Simulation summary

Compound & Space group & Case & Theory & Remark & ²⁵Mg HFC principal component A$_{ii}$ (smallest in magnitude) [MHz] & Magnesium-25 hyperfine interaction along the principal axis of second-strongest coupling [MHz] & Largest-magnitude ²⁵Mg A-tensor eigenvalue [MHz] \\
\hline
MgO & Fm$\bar{3}$m & Mg-site Fe (Fe$_{\mathrm{Mg}}$), charge -1, spin 3/2, about D2h symmetry, nucleus: Mg with 6 O at 2.01 to 2.11 Å, 4.23 Å from the atom with the most spin, mean of 2 alike & HSE06 & the isotropic part lacks core polarization & -0.56 & -0.57 & -0.85 \\
sapphire (Al$_{2}$O$_{3}$) & - & Cu–Mg complex (Cu$_{\mathrm{i}}$–Mg$_{\mathrm{Al}}$), charge -1, spin 1/2, about C3 symmetry, nucleus: Mg with 6 O at 1.91 to 2.20 Å, part of the defect, 2.48 Å from the atom with the most spin & HSE06 & this charge is never the stable one; the isotropic part lacks core polarization & -0.36 & -0.36 & -0.60 \\
w-AlN & - & Mg–Ge complex (Mg$_{\mathrm{Al}}$–Ge$_{\mathrm{Al}}$), charge -1, spin 1/2, about C1 symmetry, nucleus: Mg with 4 N at 2.02 to 2.06 Å, part of the defect, 3.24 Å from the atom with the most spin & HSE06 & this charge is never the stable one; the isotropic part lacks core polarization & 0.04 & 0.07 & -0.12 \\
tetragonal SrTiO3 & I4/mcm & Mg on Ti's site next to a vacancy of O, charge +1, spin 1/2, on the O site with 4 Sr and 2 Ti at a mean 2.49 Å, about C1 symmetry, nucleus: Mg with 5 O at 1.94 to 2.01 Å, part of the defect, 4.21 Å from the atom with the most spin & HSE06 & this charge is never the stable one; some of the distortion may be the host's own; the isotropic part lacks core polarization & 0.03 & 0.04 & -0.11 \\